Task: estimate the DFT (r2SCAN) result for HfO2 (space group #29).
Answer: max. polar LO freq. 789 cm⁻¹

Task: estimate the DFT (r2SCAN) result for CrSbSe (space group #198) (600 K).
Answer: κph 6.4 W/m-K, isotopically pure lattice thermal conductivity 6.5 W/m-K, phonon thermal conductivity κph in grains of size 100 nm 3.9 W/m-K, lattice component of thermal diffusivity 3.4 mm²/s, CV per unit volume 1.87 MJ/(m³ K) and anharmonic phonon line width in % of frequency (heat-capacity-weighted average) 1.5

Q: What does DFT (r2SCAN) give for Zr3Ni4Ge4 (space group #71)?
A: The resistivity temperature coefficient α at 300 K is 0.37 % per K, the electrical resistivity at 77 K is 6.5 micro-ohm cm, the ρ_wire (8 nm, 300 K, best of three axes) is 60 micro-ohm cm, the electronic mean free path λ at T = 300 K weighted by contribution to the current is 16 nm, the Drude momentum relaxation time at 300 K is 33 fs and the κel at 300 K from the Wiedemann–Franz relation is 16 W/m-K.

Task: estimate the DFT (r2SCAN) result for Li5AlS4 (space group #11).
Answer: Li RMS displacement per axis at 298 K 0.163 Å, Al RMS displacement per axis at 298 K 0.102 Å and S RMS displacement per axis at 298 K 0.110 Å

When AlF3 (R-3c) is measured, the static permittivity is 6.
Task: estimate the DFT (r2SCAN) result for rhombohedral AlF3.
Answer: total (electronic + ionic) dielectric constant 5

Q: What does DFT (r2SCAN) give for Mo5B2P (space group I4/mcm)?
A: The Tc (μ* = 0.10) is 16 K and the Tc (μ* = 0.16) is 11 K.

Task: estimate the r²SCAN+rVV10 result for 3R graphite (C).
Answer: F_vib(50 K) 174 meV/atom, F_vib(100 K) 174 meV/atom, F_vib(200 K) 172 meV/atom, F_vib(298 K) 168 meV/atom, F_vib(600 K) 136 meV/atom and F_vib(1000 K) 56 meV/atom

Q: What does r²SCAN + SOC give for AgAuGa2Te4 (space group #82) (remark: The undoped crystal's own electrons and holes change the coefficient by 10 μV/K or more up to 10¹⁸ per cm³ at 300 K, up to 10¹⁹ at 600 K and up to 10¹⁹ at 900 K, and the second set's often at heavier doping and lower temperature too. Those values, of which some even have their sign reversed, hang on the gap, and on giving electrons and holes the same relaxation time. r2SCAN usually makes a gap too narrow. HSE06 gives these bands a gap of 0.58 eV)?
A: The intrinsic a-axis thermopower at 300 K is -219 μV K⁻¹, the intrinsic a-axis thermopower at 600 K is -121 μV K⁻¹, the intrinsic a-axis thermopower at 900 K is -92 μV K⁻¹, the undoped c-axis Seebeck coefficient at 300 K is -173 μV K⁻¹, the undoped c-axis Seebeck coefficient at 600 K is -116 μV K⁻¹ and the undoped c-axis Seebeck coefficient at 900 K is -89 μV K⁻¹.

Q: What does DFT (r2SCAN) give for Gd2HfO5 (space group Pnma) (at 600 K)?
A: The κph is 3.2 W/m-K, the isotopically pure lattice thermal conductivity is 3.2 W/m-K, the phonon thermal conductivity κph in grains of size 100 nm is 2.4 W/m-K, the lattice component of thermal diffusivity is 1.2 mm²/s, the CV per unit volume is 2.64 MJ/(m³ K) and the anharmonic phonon line width in % of frequency (heat-capacity-weighted average) is 5.4.

Q: What does DFT (r2SCAN) give for Ba2IrO4 (space group I41/acd)?
A: The Ba RMS displacement per axis at 0 K is 0.036 Å, the Ir RMS displacement per axis at 0 K is 0.026 Å and the O RMS displacement per axis at 0 K is 0.063 Å.

Task: estimate the DFT (r2SCAN) result for Pd2As (space group #36).
Answer: Drude plasma frequency 2.9 eV, root-mean-square Fermi velocity 0.43 ×10⁶ m/s, total DOS at the Fermi level (both spins) 0.28 per eV per atom, electron-phonon interaction constant λel-ph 0.59, transport EPC parameter 0.64 and phonon energy ħω where cumulative λtr(ω) reaches λtr/2 5.7 meV

Task: estimate the DFT (r2SCAN) result for MgAl2O4 (space group #156) (300 K).
Answer: ω at 50% κph accumulation 111 cm⁻¹ and ω at 90% κph accumulation 198 cm⁻¹

Experiment gives Si (Ia-3) a bulk modulus of 117 GPa (Si-III (bc8), pressure derivative fixed at 5, compression).
Q: What does DFT (r2SCAN) give for Si-III?
A: The dω_max/dP is 7.8 cm-1/GPa, the Grueneisen coefficient of the highest-lying vibrational mode is 1.59, the lowest Grüneisen parameter among modes from 50 cm-1 upward is -0.94 and the bulk modulus of elasticity is 92 GPa.

Task: estimate the DFT-PBEsol result for EuIr2 (space group #227).
Answer: electronic mean free path λ at T = 300 K weighted by contribution to the current 2.9 nm and current spin polarization (majority spin positive) -24 %

Q: What does r²SCAN+U give for ZnFeGaO4 (space group #74)?
A: The Zn RMS displacement per axis at 298 K is 0.072 Å, the Fe RMS displacement per axis at 298 K is 0.066 Å, the Ga RMS displacement per axis at 298 K is 0.064 Å and the O RMS displacement per axis at 298 K is 0.069 Å.

Task: estimate the DFT (r2SCAN) result for MgIn2N2 (space group #166).
Answer: heat capacity per unit mass at constant volume and 298 K 0.368 J/(g K)

Q: What does HSE06 + SOC give for electrons in perovskite KZnF3?
A: The 300 K Seebeck coefficient when doped to 1e+18 carriers per cubic centimeter is -394 μV K⁻¹, the 300 K Seebeck coefficient when doped to 1e+19 carriers per cubic centimeter is -204 μV K⁻¹ and the 300 K Seebeck coefficient when doped to 1e+20 carriers per cubic centimeter is -63 μV K⁻¹.

Q: What does DFT (r2SCAN) give for BaSr3Sb2O (space group #107) (remark: signs depend on the cell's orientation)?
A: The NLO coefficient d33 is -13.9 pm/V and the NLO coefficient d31 is 13.0 pm/V.

Task: estimate the DFT (r2SCAN) result for SrRu3O9 (space group #11) (300 K).
Answer: phonon thermal conductivity along the a axis 5.5 W/m-K, κL along b 9.4 W/m-K and LTC along the c-axis 5.5 W/m-K

Task: estimate the r²SCAN+rVV10 result for Ba5P9 (space group Fdd2).
Answer: square root of the a-axis mean-square displacement of Ba at 298 K 0.125 Å, rms vibrational amplitude of Ba in the b direction at 298 K 0.116 Å, rms displacement of Ba along c at 298 K 0.118 Å, square root of the a-axis mean-square displacement of P at 298 K 0.114 Å, rms vibrational amplitude of P in the b direction at 298 K 0.127 Å and rms displacement of P along c at 298 K 0.142 Å

Task: estimate the r²SCAN + SOC result for holes in trigonal BaSi2 (space group #164) (remark: The undoped crystal's own electrons and holes change the coefficient by 10 μV/K or more up to 10²¹ per cm³ at 300 K, up to 10²¹ at 600 K and up to 10²¹ at 900 K, and the second set's often at heavier doping and lower temperature too. Those values, of which some even have their sign reversed, hang on the overlap, and on giving electrons and holes the same relaxation time. r2SCAN can close a real gap. HSE06 gives these bands no gap).
Answer: 600 K Seebeck coefficient when doped to 1e+18 carriers per cubic centimeter -3 μV K⁻¹, 600 K Seebeck coefficient when doped to 1e+19 carriers per cubic centimeter -3 μV K⁻¹, 600 K Seebeck coefficient when doped to 1e+20 carriers per cubic centimeter -3 μV K⁻¹ and 600 K Seebeck coefficient when doped to 1e+21 carriers per cubic centimeter -1 μV K⁻¹

Q: What does r²SCAN+rVV10 give for Sr3Al2As4 (space group #15)?
A: The square root of the a-axis mean-square displacement of As at 298 K is 0.091 Å, the rms vibrational amplitude of As in the b direction at 298 K is 0.084 Å and the rms displacement of As along c at 298 K is 0.102 Å.

Q: What does DFT (r2SCAN) give for PbZnF6 (space group R-3)?
A: The Pb RMS displacement per axis at 0 K is 0.033 Å, the Zn RMS displacement per axis at 0 K is 0.044 Å and the F RMS displacement per axis at 0 K is 0.068 Å.

Task: estimate the DFT (r2SCAN) result for Cu2F5 (space group #15) (300 K).
Answer: ω at 50% κph accumulation 64 cm⁻¹ and ω at 90% κph accumulation 195 cm⁻¹

Task: estimate the r²SCAN + SOC result for Nb2Co2GaSb (space group #122) (remark: The undoped crystal's own electrons and holes change the coefficient by 10 μV/K or more up to 10¹⁹ per cm³ at 900 K, and the second set's often at heavier doping and lower temperature too. Those values hang on the gap, and on giving electrons and holes the same relaxation time. HSE06 gives these bands a gap of 1.22 eV).
Answer: relaxation-time-normalized electrical conductivity of the undoped crystal parallel to the a axis at 600 K 0.00076 ×10¹⁸ per Ω m s, relaxation-time-normalized electrical conductivity of the undoped crystal parallel to the a axis at 900 K 0.039 ×10¹⁸ per Ω m s, intrinsic σ/τ along c at 600 K 0.00043 ×10¹⁸ per Ω m s and intrinsic σ/τ along c at 900 K 0.024 ×10¹⁸ per Ω m s

Q: What does hybrid DFT (HSE06) give for the F 1s core level of BaTiOF4 (space group Pbcm)?
A: The core-electron binding energy (CEBE) measured from the VB top is 680.01 eV.

Task: estimate the r²SCAN+rVV10 result for Er2MgSe4 (space group Fd-3m).
Answer: first moment of the normalized erbium partial phonon density of states 103 cm⁻¹, first moment of the normalized magnesium partial phonon density of states 231 cm⁻¹ and first moment of the normalized selenium partial phonon density of states 141 cm⁻¹

Task: estimate the r²SCAN+rVV10 result for orthorhombic PdS2 (600 K).
Answer: median mean free path of heat-carrying phonons 40 nm, median vg (heat carriers) 3.3 km/s and median lifetime of heat-carrying phonons 12 ps

Task: estimate the DFT (r2SCAN) result for Ho2CdGe2 (space group #127).
Answer: electron-phonon interaction constant λel-ph 0.28, relative contribution of the three lowest phonon branches to λ 19 %, superconducting Tc without 4f moments 0.00 K, anisotropic superconducting Tc neglecting 4f magnetic moments 0.00 K, electronic specific heat coefficient γ including electron-phonon enhancement 4.1 mJ/(K² mol of formula units) and total DOS at the Fermi level (both spins) 0.27 per eV per atom

Task: estimate the r²SCAN+U and HSE06 result for PrMnGeO5 (space group #2).
Answer: total (electronic + ionic) dielectric constant 13

Q: What does r²SCAN+U and HSE06 give for YMn3(BO3)4 (space group #146)?
A: The largest longitudinal component of the piezoelectric stress tensor in any direction is 0.54 C/m², the largest longitudinal piezoelectric modulus d is 4.0 pC/N, the highest shear-mode piezoelectric charge coefficient is 8.1 pC/N, the magnitude of the hydrostatic piezoelectric coefficient dh is 1.3 pC/N, the largest longitudinal piezoelectric voltage constant is 41.1 mV m/N and the highest thickness coupling coefficient k_t² is 1.0 %.

Task: estimate the DFT (r2SCAN) result for TbRu2Si2 (space group I4/mmm).
Answer: ħω_ph at 50% of cumulative ρ(77 K) 14 meV